We ran hybrid DFT (HSE06) on nitrogen-site arsenic in Zn2AcPN4 (I-42m, #121) (1 in 16) (remark: doubtful: it includes the strain energy of another functional's geometry) and found that its substitutional energy is 2.42 eV. When In substituting for Sn in Zr5SnSb2 (C2/c) (1 in 4) is calculated with N12 (remark: doubtful: it includes the strain energy of another functional's geometry), the substitutional energy is 0.67 eV. We ran r2SCAN+D3(BJ) on molybdenum-site tungsten in MoRb2O2S2 (C2/c, #15) (1 in 4) and found that its substitutional energy is -0.48 eV. When Pt substituting for Ag in Ca2AgSi3 (Fmmm) (1 in 4) is calculated with DFT (LDA) (remark: doubtful: it includes the strain energy of another functional's geometry), the substitutional energy is -1.79 eV. We ran vdW-DF2 on Cd substituting for Al in TiMo5Al2 (P-4m2) (1 in 8) (remark: doubtful: it includes the strain energy of another functional's geometry) and found that its substitutional energy is 2.63 eV. When phosphorus-site antimony in PNO (I2_12_12_1, #24) (1 in 12) is calculated with hybrid DFT (HSE06), the substitutional energy is 4.11 eV. We ran PET-MAD-S 1.6 (machine-learned potential) on aluminum-site indium in Al6ZnPdSr2 (R-3, #148) (1 in 24) and found that its substitutional energy is 0.14 eV. When substitutional selenium in α-elemental tin (Fd-3m, #227) (1 in 32) is calculated with hybrid DFT (HSE06) (remark: doubtful: it includes the strain energy of another functional's geometry), the substitutional energy is 0.81 eV. When copper-site gold in CuY2Ca (P4/mmm, #123) (1 in 8) is calculated with PET-MAD-S 1.6 (machine-learned potential), the substitutional energy is -1.35 eV. We ran hybrid DFT (HSE06) on indium-site scandium in InPd5Se (P4/mmm, #123) (1 in 4) and found that its substitutional energy is -1.59 eV. We ran DFT-PBEsol on copper-site aluminum in chalcopyrite copper gallium ditelluride (1 in 8) (remark: doubtful) and found that its substitutional energy is 1.23 eV. When titanium-site zirconium in In5Ti2 (P4/mbm, #127) (1 in 8) is calculated with hybrid DFT (HSE06), the substitutional energy is -0.43 eV.